DFT results

Task: estimate the HSE12 result for Ba3Cu6SiGe2 [C2/m] (+2.25% biaxial strain in the (001) plane).
Answer: density of electronic states g(E) within roughly 0.4 eV on either side of the Fermi level 0.253 states/eV per atom and average in-plane stress (tensile positive) 2.930 GPa

Task: estimate the HISS result for Sc2Cu9Ga [P4/mmm].
Answer: density of electronic states g(E) within roughly 0.4 eV on either side of the Fermi level 0.344 states/eV per atom

Task: estimate the GGA-PBEsol result for tantalum(IV) oxide (TaO2) [#14].
Answer: density of electronic states g(E) within roughly 0.4 eV on either side of the Fermi level 0.153 states/eV per atom

Q: What does r²SCAN give for TaMo3Se6Te2 [Cm] (+2% uniaxial strain along [100], other dimensions held)?
A: The density of electronic states g(E) within roughly 0.4 eV on either side of the Fermi level is 0.376 states/eV per atom.

Q: What does PBEsol+SOC give for manganese(II) hydride (MnH2) [#225]?
A: The density of electronic states g(E) within roughly 0.4 eV on either side of the Fermi level is 0.394 states/eV per atom, the maximum local spin moment is 2.463 Bohr magnetons and the magnitude of the largest atomic orbital magnetic moment is 0.015 Bohr magnetons.

Task: estimate the BEEF-vdW result for Ti9O17 [#2] (+2% equibiaxial strain in (010), other strain components zero).
Answer: density of electronic states g(E) within roughly 0.4 eV on either side of the Fermi level 0.587 states/eV per atom

Task: estimate the GGA-PBEsol result for Pd5PtSn8 [#10] (+1.2% shear deformation between [001] and [010]).
Answer: density of electronic states g(E) within roughly 0.4 eV on either side of the Fermi level 0.354 states/eV per atom, E_strain 0.395 meV per atom and shear stress σs 0.513 GPa

Task: estimate the optPBE-vdW result for Y2Mo2O7 [#227] (under uniaxial strain of +1.6% in the [001] direction).
Answer: density of electronic states g(E) within roughly 0.4 eV on either side of the Fermi level 0.294 states/eV per atom, electron spin polarization in an energy window around EF 88.84 % and maximum local spin moment 1.705 Bohr magnetons

Task: estimate the HSE06 result for Ag5PdAl9 [#146] (under biaxial strain of +1.2% in the (10-10) plane).
Answer: density of electronic states g(E) within roughly 0.4 eV on either side of the Fermi level 0.237 states/eV per atom

Task: estimate the GGA-PBEsol result for Cs4Hg4Tl4BiSb3 [R3m] (on the lattice of Cs4Na4Tl4BiSb3).
Answer: density of electronic states g(E) within roughly 0.4 eV on either side of the Fermi level 0.442 states/eV per atom

Task: estimate the HSE06 result for Ca3LaRh4Sn8 [Cm].
Answer: density of electronic states g(E) within roughly 0.4 eV on either side of the Fermi level 0.307 states/eV per atom

Task: estimate the r²SCAN result for Ba3FeTa2O9 [#164] (under biaxial strain of +1.5% in the (0001) plane) (remark: doubtful: the run may have ended in a false, metastable or unconverged electronic or spin state).
Answer: density of electronic states g(E) within roughly 0.4 eV on either side of the Fermi level 0.219 states/eV per atom and electron spin polarization in an energy window around EF -99.99 %